TiTaC₂ in R-3m, (11-20) surface plane, 7.7 Å thick by PBE -> work function Φ 3.60 eV
ZrSi₇C₈ in P3m1 by PBE -> crystal density 3.568 g/cm³, avg. NN distance rNN 1.904 Å, a 6.340 Å, cell parameter along the c axis 5.132 Å, mean separation ⟨d⟩ between silicon and its 4 closest neighbors 1.911 Å, mean separation ⟨d⟩ between zirconium and its 4 closest neighbors 2.139 Å
4H-SiC, (10-10) surface plane, 5.3-Å-thick slab passivated with hydrogen by r2SCAN -> ionisation energy 5.30 eV
MnCo₂Si, (110)-oriented film, ca. 8 Å thick, outermost cobalt exchanged for rhodium by optB86b-vdW -> net magnetization 1.05 μB per atom